| crystal | symmetry | system | functional | remark | result |
|---|---|---|---|---|---|
| Cs₂Hg₃I₈ | Cm | - | r²SCAN and r²SCAN+rVV10 | - | largest ωLO among the polar modes 162 cm^-1 |
| CdIn₄Sb₄Se | R3m | calculated at 300 K | r²SCAN+rVV10 | - | κ_lat (a axis) 6.8 W/(m K); κ_lat (b axis) 6.8 W/(m K); lattice thermal conductivity along the c axis 6.0 W/(m K) |
| Ba4Fe2S4I5 | I4/m | - | r²SCAN+rVV10 | - | root-mean-square displacement of Ba along one axis at 298 K 0.120 Å; root-mean-square displacement of Fe along one axis at 298 K 0.100 Å; root-mean-square displacement of S along one axis at 298 K 0.109 Å; root-mean-square displacement of I along one axis at 298 K 0.136 Å |
| La₂MnN₃ | Immm | calculated at 300 K | r2SCAN | - | median phonon MFP for thermal transport 23 nm; median heat-carrier speed 3.1 km/s; median heat-carrier lifetime 8.3 ps |
| AuRhO₂ | P6₃/mmc | calculated at 300 K | r2SCAN | - | κ_lat (a axis) 79 W/(m K); κ_lat (b axis) 79 W/(m K); lattice thermal conductivity along the c axis 64 W/(m K) |
| hexagonal thulium(III) hydride | P3̄c1 | - | r²SCAN+SOC | The undoped crystal's own electrons and holes change the coefficient by 10 μV/K or more up to 10¹⁹ per cm³ at 300 K, up to 10²⁰ at 600 K and up to 10²⁰ at 900 K, and the second set's often at heavier doping and lower temperature too. Those values hang on the gap, and on giving electrons and holes the same relaxation time. r2SCAN can close a real gap. In the DFT code and without spin-orbit coupling, HSE06 gives these bands a gap of 0.12 eV | intrinsic thermopower at 300 K with a scattering rate proportional to the density of states 23 uV/K; intrinsic thermopower at 600 K with a scattering rate proportional to the density of states 29 uV/K; intrinsic thermopower at 900 K with a scattering rate proportional to the density of states 29 uV/K |
| ZrOSe | P2₁3 | - | r2SCAN | without LO-TO splitting | highest optical phonon frequency at Γ 521 cm^-1 |
| goethite (FeO(OH)) | Pnma | - | r²SCAN+U | - | average phonon frequency of the Fe atoms 251 cm^-1; average phonon frequency of the O atoms 444 cm^-1; average phonon frequency of the H atoms 1659 cm^-1 |
| LiTi₂O₄ | P2/m | - | r²SCAN+U | has imaginary modes; may be too low, without LO-TO splitting | high-frequency edge of the phonon DOS 660 cm^-1 |
| Ag₂InGaTe₄ | I4̄2m | - | r²SCAN+rVV10 | - | percent a-axis strain at 1% volumetric strain 0.35; percent expansion of the c axis for 1% volume expansion 0.31 |
| tungstia (WO₃) | Pbcm | - | r2SCAN | has imaginary modes; without LO-TO splitting | highest optical phonon frequency at Γ 1058 cm^-1 |
| NaLiSiF₆ | P312 | calculated at 300 K | r2SCAN | - | phonon thermal conductivity in the a direction inside one 100 nm grain 2.5 W/(m K); lattice contribution to the thermal conductivity along b within one grain of size 100 nm 2.5 W/(m K); single-grain lattice thermal conductivity κl (c axis, 100 nm grain) 1.6 W/(m K) |
| MgMnTeO₆ | P312 | - | r²SCAN+U and HSE06 | - | longitudinal piezoelectric e constant maximised over direction 0.18 C m⁻²; longitudinal d_max 1.0 pC/N; maximum piezoelectric strain constant in shear 3.2 pC/N; absolute value of the hydrostatic piezoelectric modulus dh 0.0 pC/N; maximum g33 over all directions 8.8 mV m/N; max. coupling kt² 0.1 % |
| PbBiO2Cl | Cmcm | - | r2SCAN | - | specific isochoric heat capacity cv at T = 298 K 0.230 J g⁻¹ K⁻¹ |
| rhodium monosilicide (RhSi) | P2₁/c | - | r2SCAN | - | phonon free energy Fph(50 K) 46 meV per atom; phonon free energy Fph(100 K) 44 meV per atom; phonon free energy Fph(200 K) 33 meV per atom; phonon free energy Fph(298 K) 12 meV per atom; phonon free energy Fph(600 K) -93 meV per atom; phonon free energy Fph(1000 K) -289 meV per atom |
| KHgF₃ | Pm3̄m | - | r2SCAN | has imaginary modes | phonon ω_min (imaginary modes negative) -107 cm^-1; high-frequency edge of the phonon DOS 484 cm^-1; highest long-wavelength LO phonon frequency ωLO 464 cm^-1 |